Task: estimate the HSE06 result for orthorhombic O8 Pb3 Si1 in Immm, #71.
Answer: calculated band gap 0.62 eV

Q: What does HSE06 give for orthorhombic Pb3 S1 Se1 Te1 in Cmcm, #63?
A: The calculated band gap is 0.67 eV.

Task: estimate the HSE06 result for Al3BNP3 in Cm.
Answer: calculated band gap 0.92 eV

Q: What does rev-vdW-DF2 give for monoclinic Br6 K3 Lu1 in C2/m, #12 (on the lattice of K3LaBr6)?
A: The calculated band gap is 3.96 eV.